First-principles data

ordered Ga₀.₁₂₅Al₀.₈₇₅N (Cm), iridium atom occupying an aluminum lattice site, ordered alloy, Wyckoff position 4b, coordinated by 4 N at an average distance of 1.89 Å | r2SCAN meta-GGA | d_NN(Ir–N) at q = -1: 2.11 Å | displacement of Ir from the lattice site in charge state -1: 0.16 Å | d_NN(Ir–N) at q = -3: 2.10 Å | displacement of Ir from the lattice site in charge state -3: 0.60 Å